When Sr2CoInO5 [Cmc2_1] is calculated with r2SCAN+U, the rms displacement along one axis at 0 K (Sr) is 0.040 Å, the rms displacement along one axis at 0 K (Co) is 0.044 Å, the rms displacement along one axis at 0 K (In) is 0.034 Å and the rms displacement along one axis at 0 K (O) is 0.058 Å.